Calculated properties

r²SCAN+U predicts that γ-V2CoO6 has a hole mass (at 16° from c) of 3.2 m_e and a hole mass (at 16° from a) of 4.4 m_e. DFT (r2SCAN) predicts that BiScO3 in R3c has a mean Bader charge (Bi) of 1.91 e, a mean Bader charge (Sc) of 2.09 e and a mean Bader charge (O) of -1.33 e. DFT (r2SCAN) gives Mo3TiN4 in Pm-3m a states at the Fermi level per eV per atom of its element (Ti 3d) of 0.65, a states at the Fermi level per eV per atom of its element (Mo 4d) of 0.97 and a states at the Fermi level per eV per atom of its element (N 2p) of 0.17. DFT (r2SCAN) predicts that Al12CuSc4 in Im-3m has an absorption of a small sphere in water (400 to 700 nm) of 11 μm²/μm³ and an absorption of a small sphere in water (700 to 1350 nm) of 4.3 μm²/μm³. DFT (r2SCAN) gives AlIn4Ag3Sr2 in P-4m2 a wavelength (dip in reflectance) of 470 nm and a reflectance (dip in reflectance) of 47 %. r²SCAN+rVV10 predicts that KNiNpSe3 in P21/m has a quadrupole coupling size (Ni) of 14.8 MHz and a highest NQR line (Ni) of 8.10 MHz. DFT (r2SCAN) gives Ta3GeB in Cmcm an electrons per atom (filled shells, B 2p) of 2.6 and a band centre from the Fermi level (filled shells, B 2p) of -3.59 eV. r²SCAN+U predicts that ferrotantalite (Ta2FeO6) has a mean Bader charge (Fe) of 1.56 e, a mean Bader charge (Ta) of 3.00 e and a mean Bader charge (O) of -1.26 e. hybrid DFT (HSE06) gives SmSeCl in Pmmn (remark: 4f levels left out) a calculated band gap of 3.20 eV. DFT (r2SCAN) gives PdMg2Sr2 in C2/c a plasma frequency of 3.05 eV, a rms Fermi velocity of 4.14 ×10⁵ m/s, a resistivity times mean free path of 24.6 ×10⁻¹⁶ Ω m², a lowest plasma frequency of 2.38 eV, a highest plasma frequency of 3.76 eV and a resistivity times mean free path along best axis of 18.0 ×10⁻¹⁶ Ω m². DFT (r2SCAN) predicts that Al4Ni5Ta in P4/mmm has a volume of 12.2 Å³ per atom. DFT (r2SCAN) gives Ga3Co13 in Amm2 (remark: metallic, and in good metals electrons carry most of the heat) a bulk over shear modulus of 2.34, a longitudinal sound speed of 5.71 km/s, a transverse sound speed of 2.98 km/s, a mean sound speed of 3.33 km/s, a Debye temperature of 441 K and a minimum lattice thermal conductivity of 1.3 W/(m K). DFT (r2SCAN) gives Cs2B4O5(OH)4·H2O in P-1 a nearest neighbours (H–O) of 0.97 Å, a nearest neighbours (B–O) of 1.36 Å and a nearest neighbours (Cs–O) of 3.00 Å. DFT (r2SCAN) predicts that MgPd2Ga2 in P4/mbm has a wavelength (dip in reflectance) of 400 nm and a reflectance (dip in reflectance) of 44 %. r²SCAN+rVV10 gives VNa2RbS4 in I-42m a field gradient Vzz (Rb) of -1.91 ×10²¹ V/m², a field gradient's asymmetry (Rb) of 0.00, a quadrupole coupling size (Rb) of 6.17 MHz, a highest NQR line (Rb) of 3.08 MHz, a field gradient Vzz (Na) of 1.47 ×10²¹ V/m² and a field gradient's asymmetry (Na) of 0.00. DFT (r2SCAN) predicts that Gd3AlO in Pm-3m has a colour CIELAB (L*) of 80, a colour CIELAB (a*) of 2, a colour CIELAB (b*) of 5 and a colour CIELAB (C*) of 5. DFT (r2SCAN) predicts that Eu2SiN3 in Cmce has a unscreened plasma energy of free electrons of 1.00 eV, a least unscreened plasma energy over polarisations of 0.69 eV, a sunlight absorbed by an opaque piece of 80 %, a daylight through a 10 nm film of 72 %, a width of hyperbolic range of 0.00 eV and a mean interband ε2 from 800 to 2500 nm of 2.1. DFT (r2SCAN) gives KSb2O4(PO4) in C2/c a gap slope with pressure of 86.5 meV/GPa, a calculated gap slope with log volume of -6.95 eV, a calculated least direct gap slope with log volume of -7.51 eV and a hydrostatic bulk modulus of 80.3 GPa. r²SCAN+rVV10 predicts that Ra3NCl3 in C2/m has a calculated least direct gap with spin-orbit coupling of 1.16 eV. r²SCAN+rVV10 gives VMn2S6 in C2/m a states at the Fermi level of 0.43 per eV per atom. r²SCAN shifted to the HSE06 gap predicts that K3ErY2O6 in C2/m (remark: 4f levels left out) has an onset of direct absorption at 1 per μm of 5.87 eV, a calculated onset above band gap of 0.25 eV, an onset of direct absorption at 10 per μm of 6.00 eV, a direct absorption at 589 nm of 0.00 per μm and an efficiency of an ideal solar cell 0.5 μm thick by direct absorption of 0.0 %. DFT (r2SCAN) gives SnInCu2S4 in I-42m a permittivity at 633 nm (ε1) of 4.3 and a permittivity at 633 nm (ε2) of 3.5. DFT (r2SCAN) gives W5NiIr6 in Immm a resistivity times mean free path along worst axis of 21.8 ×10⁻¹⁶ Ω m². r²SCAN+U predicts that OsCoRaO6 in P312 has a largest spin moment within a sphere of 0.42 μB.